With PBE, we obtain for Mn2LaSi2 (101) (space group I4/mmm) (7.5 Å thick film) an average DOS within approximately ±0.2 eV of the Fermi level of 0.831 states/eV per atom, a degree of spin polarisation around EF of -5.02 % and a maximum site-projected spin moment of 2.800 μB.

With PBE, we obtain for a (11-20)-oriented film of ScB2 (about 11 Å thick, with zirconium in place of the outermost scandium) an average DOS within approximately ±0.2 eV of the Fermi level of 0.411 states/eV per atom.

With AM05, we obtain for a (11-20)-oriented film of TaC (film thickness ~8 Å) (remark: doubtful) an average DOS within approximately ±0.2 eV of the Fermi level of 0.332 states/eV per atom.

Calculations on Al4Co3 (001) (space group C2/m) (13.5 Å thick film) with PBEsol yield an average DOS within approximately ±0.2 eV of the Fermi level of 0.985 states/eV per atom.

Calculations on Fe2As (space group P4/nmm) with PBEsol yield an average DOS within approximately ±0.2 eV of the Fermi level of 0.996 states/eV per atom, a degree of spin polarisation around EF of -73.98 % and a maximum site-projected spin moment of 2.174 μB. Measurements on it find an ordered moment of 1.28 μB (Cu2Sb type, for Fe, M(I) site).

With r2SCAN, we obtain for RhLaGe3 (100) (space group I4mm) (8.8 Å thick film) an average DOS within approximately ±0.2 eV of the Fermi level of 0.452 states/eV per atom.

Calculations on CuNi (110) (space group Pm-3m) (9.8 Å thick film) with PBEsol yield an average DOS within approximately ±0.2 eV of the Fermi level of 1.335 states/eV per atom, a degree of spin polarisation around EF of -57.06 % and a maximum site-projected spin moment of 0.341 μB.

Calculations on a (111)-oriented film of Fe (about 7 Å thick, with nickel in place of the outermost iron) with LDA (VWN) yield an average DOS within approximately ±0.2 eV of the Fermi level of 1.313 states/eV per atom, a degree of spin polarisation around EF of -13.92 % and a maximum site-projected spin moment of 2.548 μB.

Calculations on TaSi (space group P63/mmc) with r2SCAN yield an average DOS within approximately ±0.2 eV of the Fermi level of 0.761 states/eV per atom.

With PBE+SOC, we obtain for TaB (110) (space group Fm-3m) (11.4 Å thick film) an average DOS within approximately ±0.2 eV of the Fermi level of 0.523 states/eV per atom.

Calculations on ZrHfCN (110) (space group P4/mmm) (6.9 Å thick film) with PBE yield an average DOS within approximately ±0.2 eV of the Fermi level of 0.279 states/eV per atom.

Calculations on a sheet of Mo2ReS5Se (space group Cm) (1 layer) with PBE+D3(BJ) yield an average DOS within approximately ±0.2 eV of the Fermi level of 0.491 states/eV per atom.

Calculations on NiW2 (110) (space group I4/mmm) (9.0 Å thick film) with PBEsol yield an average DOS within approximately ±0.2 eV of the Fermi level of 1.706 states/eV per atom.

With rVV10, we obtain for pyrite-type RhTe2 (001) (12.9 Å thick film) an average DOS within approximately ±0.2 eV of the Fermi level of 0.496 states/eV per atom.

With LDA, we obtain for RbNiFeAs2 (space group I-4m2) an average DOS within approximately ±0.2 eV of the Fermi level of 0.529 states/eV per atom.

With PBEsol, we obtain for WNb (space group Cmmm) an average DOS within approximately ±0.2 eV of the Fermi level of 0.581 states/eV per atom and a mean magnitude of the group velocity on the Fermi surface of 7.991 10⁵ m/s.

With WC, we obtain for NiPtSi2 (110) (space group P4mm) (4.6 Å thick film) an average DOS within approximately ±0.2 eV of the Fermi level of 0.236 states/eV per atom.

With LDA, we obtain for Ge2SiC (11-20) (space group P3m1) (3.5 Å thick film) an average DOS within approximately ±0.2 eV of the Fermi level of 0.117 states/eV per atom.

With PBEsol, we obtain for the (100) surface of RuNbO4 (space group Cmmm) (6.5 Å film) an average DOS within approximately ±0.2 eV of the Fermi level of 0.820 states/eV per atom.

With LDA, we obtain for FeAgAs (001) (space group P4/nmm) (18.3 Å thick film) (remark: doubtful) an average DOS within approximately ±0.2 eV of the Fermi level of 0.459 states/eV per atom.

With r2SCAN, we obtain for purple plague (Al2Au) an average DOS within approximately ±0.2 eV of the Fermi level of 0.294 states/eV per atom and a mean magnitude of the group velocity on the Fermi surface of 11.22 10⁵ m/s.

With PBE, we obtain for D03 Mn3Si (110) (6.0 Å thick film) an average DOS within approximately ±0.2 eV of the Fermi level of 1.187 states/eV per atom, a degree of spin polarisation around EF of 9.30 % and a maximum site-projected spin moment of 2.135 μB.

Calculations on bcc V (311) (5.9 Å thick film) with PBEsol yield an average DOS within approximately ±0.2 eV of the Fermi level of 1.669 states/eV per atom.

Calculations on a (100)-oriented film of NiGe (about 8 Å thick, with aluminum in place of the outermost germanium) with PBEsol yield an average DOS within approximately ±0.2 eV of the Fermi level of 0.564 states/eV per atom.